DFT results

| crystal | functional | remark | TS Ni···Cl distance (bond cleavage) [Å] | aluminum-chlorine distance in the activated complex (bond being formed) [Å] | Q_ads^TS (Bader, net) [e] | ΔE_ZPE‡ for the forward reaction [eV] |
|---|---|---|---|---|---|---|
| the reaction Al(CH3CH(CH2)CH3)2* + NiCl2* → Al(CH3CH(CH2)CH3)2Cl* + NiCl* on Al/Ni-terminated NiAl(110) | rev-vdW-DF2 | the saddle has no imaginary mode on a rigid slab | 3.04 | 3.60 | -1.26 | 0.00 |